[r2SCAN] Al3InN4 in I4/mmm (remark: doubtful): hole effective mass (harmonic mean over directions) = 0.469 m_e
[SevenNet-l3i5 (machine-learned potential)] Sn2N2S in #71 (remark: without LO-TO splitting): ω_max(Γ) = 642 1/cm